{"compound": "a-InGaZnO4 (cooling rate 270 K/ps)", "system": "Zn atom (bonded to 3 O; to 4 O without the defect; 2.37 Å from the defect) at an O vacancy (charge +2; the missing O was bonded to 1 Ga and 2 Zn; nearest metals Zn at 2.2 Å, Zn at 2.4 Å, Ga at 2.5 Å, Ga at 2.7 Å and Ga at 2.7 Å)", "method": "LAK on r2SCAN geometries", "remark": "such values missed their lab check; a learned potential made the glass; includes a lasting rearrangement of the glass", "C_Q (e²qQ/h) of ⁶⁷Zn [MHz]": 57.7}